{"compound": "Mg2Hf3O8", "space_group": "P4332", "system": "(100)-oriented surface", "method": "r2SCAN meta-GGA", "E_vac − E_VBM [eV]": 5.94}
{"compound": "Sc5Bi4Te", "space_group": "I4/m", "method": "r2SCAN+rVV10", "bulk modulus K [GPa]": 67}
{"compound": "LaZn2Ga2", "space_group": "I4/mmm", "method": "DFT (PBEsol)", "heat of formation [eV per atom]": -0.54}
{"compound": "YMg3N3", "space_group": "P63/mmc", "method": "Meep, on r2SCAN with the gap of HSE06", "wire-grid polarizer extinction ratio at 193 nm [dB]": 37.0, "TM transmittance of the wire-grid polarizer at 193 nm [%]": 24}
{"compound": "TlBaCu4Se4", "space_group": "Cmmm", "method": "r2SCAN meta-GGA", "mean atomic volume [Å3/atom]": 21.4}
{"compound": "Cs3Ag", "space_group": "P-6m2", "method": "r2SCAN meta-GGA", "magnetization M [μB per atom]": 0.00}
{"compound": "PbSiF6", "space_group": "P-1", "system": "(10-2)-oriented surface", "method": "r2SCAN+rVV10", "specific surface energy [J/m^2]": 0.38}
{"compound": "SnBiPS", "space_group": "Pmn21", "method": "r2SCAN+rVV10", "shear modulus [GPa]": 15, "elastic modulus (E) [GPa]": 39}